orthorhombic BaScCuSe$_{3}$ (Cmcm, #63) by MACE-MPA-0+D3(BJ) (machine-learned potential) -> bulk elastic modulus 53 GPa
tetragonal Ti$_{2}$MoAl (P4/mmm, #123) by PBEsol -> bulk elastic modulus 146 GPa
hexagonal Y$_{3}$RuGa$_{3}$Ge$_{2}$ (P-62m, #189) by PET-OMAD-S (machine-learned potential) -> bulk elastic modulus 90 GPa
SnGe3SeSTe2 (Pm) by PET-OMat-S (machine-learned potential) -> bulk elastic modulus 18 GPa
orthorhombic ordered MnCoSi$_{0.5}$Ge$_{0.5}$ (Pmn2$_{1}$, #31) by PET-OMat-S (machine-learned potential) -> bulk elastic modulus 157 GPa
InGa4As2Sb3 (R3m) by PBEsol -> bulk elastic modulus 55 GPa
tetragonal ordered MnAl$_{0.25}$Ga$_{0.75}$Ge (I4mm, #107) by r2SCAN (remark: doubtful: the result may have an error that comes from the set-up or the analysis) -> bulk elastic modulus 48 GPa
monoclinic ordered InCl$_{0.6}$I$_{0.4}$ (C2/m, #12) by PBEsol (remark: doubtful: it relaxed to a cell whose proportions differ from the given one's by over 8%) -> bulk elastic modulus 14 GPa